Calculated properties

With PBE+D3(BJ), we obtain for neutral V_{W} (site 3 of 3) in ordered W0.75Mo0.25S2 (Pmm2, no. 25) (24-atom cell, from the pure elements) a defect formation energy of 6.44 eV. Calculations on MoWPt4NiSi5 (Pm, no. 6) with LDA (remark: doubtful: it includes the strain energy of another functional's geometry) yield an energy of mixing from Mo2Pt4NiSi5 and W2Pt4NiSi5 in the Pm structure of -4.407 meV/atom. Calculations on a neutral S interstitial in Ni3S4 (Fd-3m) (28-atom cell) with SCAN yield a density of states within about 0.4 eV of the Fermi level of 0.520 states/eV per atom. With PBE, we obtain for La2Pd4CdPb(10-10) (P-3m1, no. 164) (4.0 Å film) (remark: doubtful: it includes the strain energy of another functional's geometry) a surface energy of 1.14 J/m2. Calculations on RuNi (C2/m, no. 12) with PBEsol yield a density of states within about 0.2 eV of the Fermi level of 1.119 states/eV per atom and a mean Fermi velocity of 3.381 10⁵ m/s. Calculations on Hg2ZnSeTe2(100) (I-4m2, no. 119) (6.7 Å film) with PBE yield a mean distance to the nearest neighbour of 2.674 Å, a distance between the film's outermost nuclei of 5.040 Å and a shortest distance between two atoms of 2.635 Å. Calculations on neutral H_{i} in Cs2NaAlCl6 (Fm-3m, no. 225) (30-atom cell) with PBE+D3(BJ) yield a net spin moment of the cell of 1 μB and a largest spin moment on one atom of 0.337 μB. With PBE, we obtain for Sn_{Ti} in CuTi2S4 (I4_1/amd, no. 141) (1 in 8) a density of states within about 0.4 eV of the Fermi level of 0.398 states/eV per atom. With HSE06@PBE, we obtain for ordered Ga0.6Al0.4P0.8As0.2(100) (Imm2, no. 44) (7.9 Å film) an electron affinity of 3.86 eV. Calculations on Al2PAs (R3m) with PBE yield a volume of 22.2 Å³/atom. With r2SCAN, we obtain for K4HgP2(11-20) (R-3m, no. 166) (11.2 Å film) an ionization energy of 2.73 eV. Calculations on BaPbLaPO6 (F-43m) with HSE06@PBE yield a calculated band gap of 4.48 eV. With r2SCAN, we obtain for MoRu(11-20) (P-6m2, no. 187) (6.9 Å film) a density of states within about 0.2 eV of the Fermi level of 1.111 states/eV per atom. Calculations on vacancy-ordered double perovskite Cs2SnBr6 (Fm-3m, no. 225) with PBEsol (remark: doubtful) yield a mean electronic relative permittivity of 3.637 and a long-wavelength refractive index (mean over directions) of 1.907. Calculations on an isolated sheet of SnSb2Te4 (R-3m, no. 166) (2 layers) with LDA yield a calculated band gap of 0.27 eV. With LDA, we obtain for TiSn3S4Se4 (R3m, no. 160) an energy of formation of -0.58 eV/atom.